First-principles data

Formula & Space group & Method & Result \\
\hline
CdZn4Te4S & I-4 & Stillinger-Weber (force field) & G$_{Hill}$ 26.97 GPa; VRH Young's modulus 71.48 GPa; elastic constant C$_{11}$ 103.5 GPa; elastic constant C$_{12}$ 51.35 GPa; elastic constant C$_{13}$ 52.92 GPa; elastic constant C$_{33}$ 92.25 GPa \\
IrTi$_{5}$ & Cmmm, orthorhombic & PET-OMat-S (machine-learned potential) & G$_{Hill}$ 31.15 GPa; VRH Young's modulus 86.58 GPa; Poisson's ratio (Hill) 0.390; polycrystalline longitudinal elastic wave velocity v$_{l}$ 4.811 km/s; transverse acoustic velocity v$_{T}$ in polycrystalline form 2.047 km/s; Debye characteristic temperature from elastic data 273.0 K \\
BaSrMoWO8 & I-4m2 & PBEsol & G$_{Hill}$ 19.24 GPa; VRH Young's modulus 52.31 GPa; elastic constant C$_{11}$ 113.5 GPa; elastic constant C$_{12}$ 22.79 GPa; elastic constant C$_{13}$ 37.46 GPa; elastic constant C$_{33}$ 142.1 GPa \\
Hf2WN & Immm & SevenNet-l3i5 (machine-learned potential) & G$_{Hill}$ 57.78 GPa; VRH Young's modulus 155.8 GPa; Poisson's ratio (Hill) 0.348; polycrystalline longitudinal elastic wave velocity v$_{l}$ 4.125 km/s; transverse acoustic velocity v$_{T}$ in polycrystalline form 1.992 km/s; Debye characteristic temperature from elastic data 265.6 K \\